rhombohedral Be16MnTc2 (R3m), neutral Mn vacancy defect, Mn-rich | r2SCAN | defect formation energy: 1.42 eV
tetragonal Cu4Pt (121) (I4/m), terminated by Cu4Pt over Cu4Pt | r2SCAN | E_vac − EF: 4.98 eV